When the reaction Si-C + HBr → Si-Br + H-C of one molecule with one Si-C bond in hydrogenated amorphous silicon carbonitride (SiCN:H) with 39% H (modelled as Si36N22C28H54) (at one 1.91 Å bond picked as typical, with the attacked Si bonded to 1 N and 3 C, and the leaving C to 4 Si at angles of 99°, 102° and 108° to the bond, in the product) is calculated with r2SCAN+rVV10 (remark: the glass is a bond-switching model; the molecule splits at another bond first), the distance between the attacked Si and the leaving C is 3.32 Å, the interatomic distance from the attacked Si center to the Br of the reacting molecule is 2.33 Å, the distance between the attacking molecule's bromine and the transferring hydrogen is 2.81 Å and the interatomic distance between the departing C and the migrating H is 1.09 Å.